| crystal | space group | functional | net magnetization [μB/atom] |
|---|---|---|---|
| Rb6BaSnNb6O21 | R3 | r2SCAN | 0.0 |
| rhombohedral NaC₄ | R-3m | r2SCAN+rVV10 | 0.0 |
| rhombohedral AlNb₆Ta | R-3m | r2SCAN | 0.0 |
| hexagonal GaCu₂Mg | P6₃/mmc | r2SCAN | 0.0 |
| Y3SnN | Pm-3m | r2SCAN | 0.0 |
| Li2BiInS4 | P2/c | r2SCAN | 0.0 |
| hexagonal Mo₃KSe₃ | P6₃/m | r2SCAN | 0.0 |
| cubic AlCu₂Sc | Fm-3m | r2SCAN | 0.0 |